Computed values

When WO3 in P-421m (-2% biaxial strain in the (001) plane) is calculated with GGA-PBE (remark: doubtful), the hole mass (harmonic mean over directions) is 1.625 m_e.
When Zn5S4Se in I-4m2 is calculated with DFT-LDA, the volume is 19.6 Å³/atom.
We ran DFT-LDA on Ag2TaNbO6 in No. 5 (remark: doubtful: it includes the strain energy of another functional's geometry) and found that its formation energy is -2.15 eV/atom.
We ran DFT-LDA on rock-salt silver fluoride in No. 225 (ε_[001] = -2.4%, uniaxial) (remark: doubtful) and found that its density of states within about 0.2 eV of the Fermi level is 0.242 states/eV per atom.
We ran GGA-PBE on Sc2PBr2Cl in No. 47 (-2% equibiaxial strain in (010)) and found that its volume is 24.0 Å³/atom.
When TaVS5 in No. 107 (at a pressure of 4 GPa) is calculated with GGA-PBEsol, the lattice constant a is 6.252 Å, the lattice constant c is 10.30 Å, the density is 3.233 g/cm³, the mean distance to the nearest neighbour is 2.169 Å, the shortest distance from S to its first shell of neighbours is 2.100 Å and the longest distance from S to its first shell of neighbours is 2.307 Å.
We ran GFN1-xTB (tight binding) on In5ScN6 in No. 157 and found that its volume is 14.6 Å³/atom.
We ran r2SCAN meta-GGA on SrMnSiO4 in No. 19 and found that its net magnetic moment is 0.00 μB/atom.
We ran r2SCAN meta-GGA on YInF6 in No. 123 (+0.75% equibiaxial strain in (110)) (remark: doubtful) and found that its hole mass (harmonic mean over directions) is 3.564 m_e.
When NbMoCSi in R3m is calculated with GGA-PBEsol, the volume is 13.4 Å³/atom.
When CrMoN2 in Pmm2 (-1% biaxial strain in the (001) plane) is calculated with GGA-PBE, the density of states within about 0.2 eV of the Fermi level is 0.634 states/eV per atom, the mean Fermi velocity is 3.476 10⁵ m/s, the energy relative to the unstrained cell is 4.682 meV/atom and the mean in-plane stress, positive in tension is -8.100 GPa.
We ran HSE06@PBE on SnO (tin monoxide) in No. 64 and found that its calculated band gap is 2.08 eV. When SnO (P4/nmm) is measured, the band gap is 0.7 eV (indirect, approximate).